γ′-Ni3Al, +1.6% biaxial strain in the (001) plane
functional: DFT (PBEsol)
total magnetic moment per atom: 0.2 μB per atom
measured: unstrained Ni3Al (Pm-3m): saturation moment per atom 0.0563 μB (magnetization measurement)

Mn3HgTe4 in P1, +1.5% uniaxial strain along [010]
functional: HSE06 hybrid DFT
total magnetic moment per atom: 0.0 μB per atom

tetragonal Sc4ZrTiIn6 in I4/mmm, No. 139
functional: HISS
total magnetic moment per atom: 0.3 μB per atom

TiCoNiAl3 in I4/mmm
functional: DFT (PBEsol)
total magnetic moment per atom: 0.1 μB per atom

tetragonal TaZrCrRu in P4mm, No. 99
functional: r2SCAN+SOC
total magnetic moment per atom: 0.2 μB per atom

SrNiO3 in Pm-3m
functional: DFT (PBEsol)
remark: doubtful
total magnetic moment per atom: 0.2 μB per atom

Fe3GaSb2 in P6/mmm
functional: r2SCAN meta-GGA
total magnetic moment per atom: 0.0 μB per atom

tetragonal Ru3Mo3N4 in P4mm, No. 99, on the lattice of Nb3Mo3N4
functional: r2SCAN meta-GGA
total magnetic moment per atom: 0.2 μB per atom